| formula | space group | functional | magnetic moment [μB/atom] |
|---|---|---|---|
| lithium neptunium tin sulfide Li3NpSn2S6 | C2/m | r2SCAN | 0.00 |
| RbGdP4O12 | P21/c | r2SCAN | 0.39 |
| BrCl6Cs2Ni | I4/mmm | r2SCAN+U+rVV10 | 0.00 |
| CeP2Rb3S8 | P2_1 | r2SCAN+rVV10 | 0.07 |
| lanthanum protactinium oxide La2Pa2O7 | Fd-3m | r2SCAN | 0.00 |
| langbeinite-type Be3F12K2Mn2 | - | r2SCAN+U | 0.00 |
| MgRh3(SO4)6 | R3 | r2SCAN | 0.03 |
| La5Ni2In4 intermetallic | Pbam | r2SCAN | 0.03 |
| Mn5Ni8Sn3 intermetallic | R-3m | r2SCAN | 1.43 |
| uranium nickel arsenide UNi2As2 | P4/nmm | r2SCAN | 0.00 |
| NiRu3Rh2 intermetallic | P-1 | r2SCAN | 0.12 |
| Cs3Nb2Br9 | P63/mmc | r2SCAN+rVV10 | 0.00 |
| C26H24Cl2N8NiO10S2 | P-1 | r2SCAN+rVV10 | 0.03 |
| titanium iron gallium boride Ti2Fe5GaB2 | P4/mbm | r2SCAN | 0.52 |
| Ca2YMg3 | P4/mmm | r2SCAN | 0.06 |
| NiPt6In | P4/mmm | r2SCAN | 0.00 |
| sodium manganese uranium selenide Na4Mn3USe8 | R-3m | r2SCAN | 0.00 |
| zirconium cobalt phosphide Zr2CoP | Amm2 | r2SCAN | 0.00 |
| lithium nickel rhodium oxide Li2NiRh2O6 | C2/m | r2SCAN+U | 0.00 |
| BrOPa | R-3m | r2SCAN+rVV10 | 0.00 |
| Mg2MnAl3 intermetallic | Cmcm | r2SCAN | 0.00 |
| MnFe3Pt12 intermetallic | P4/mmm | r2SCAN | 0.02 |
| Na2NiO6Te | P-31c | r2SCAN+U | 0.00 |
| lanthanum zinc sulfide La4Zn2S | C2/m | r2SCAN | 0.00 |
| sodium nickel manganese sulfide Na4NiMn3S8 | R-3m | r2SCAN | 0.56 |
| thallium iron titanium oxide Tl2FeTiO6 | R3 | r2SCAN+U | 0.00 |
| O8P2Rb2U | P-3 | r2SCAN+U | 0.15 |
| FeLiMo3O12Rb2 | Pnma | r2SCAN+U | 0.00 |
| YCrFe11 intermetallic | Imm2 | r2SCAN | 1.88 |
| RbAg2VBr6 | P1 | r2SCAN+U+rVV10 | 0.20 |
| cerium magnesium indium chloride CeMgInCl6 | P-31c | r2SCAN+U | 0.11 |
| tantalum iron silicide TaFeSi2 | Immm | r2SCAN | 0.00 |